First-principles data

Formula  Space group  Theory  Result
ordered Hf1.5Zr0.5C  Pm  SevenNet-l3i5 (machine-learned potential)  shear modulus (VRH average) 46.62 GPa; VRH-averaged elastic modulus E 124.1 GPa; Poisson's ratio (Voigt–Reuss–Hill average) 0.331; longitudinal sound velocity vl (polycrystalline) 4.195 km/s; transverse elastic wave velocity in the polycrystal 2.106 km/s; Debye temperature from elastic constants 272.8 K
SrCu4Sn2  I4/mcm  PET-OMat-S (machine-learned potential)  shear modulus (VRH average) 26.82 GPa; VRH-averaged elastic modulus E 71.93 GPa; c11 118.7 GPa; c12 50.21 GPa; c13 43.09 GPa; c33 176.7 GPa
Ba3SrPd2O6  C2  MACE-MPA-0 (machine-learned potential)  shear modulus (VRH average) 37.12 GPa; VRH-averaged elastic modulus E 96.07 GPa; Poisson's ratio (Voigt–Reuss–Hill average) 0.294; longitudinal sound velocity vl (polycrystalline) 4.468 km/s; transverse elastic wave velocity in the polycrystal 2.414 km/s; Debye temperature from elastic constants 308.6 K
Ga5NAs3Sb  R3m  PET-OMat-S (machine-learned potential)  shear modulus (VRH average) 15.19 GPa; VRH-averaged elastic modulus E 41.93 GPa; Poisson's ratio (Voigt–Reuss–Hill average) 0.380; calculated Vickers hardness (empirical relation) 2.294 GPa; longitudinal sound velocity vl (polycrystalline) 3.874 km/s; transverse elastic wave velocity in the polycrystal 1.704 km/s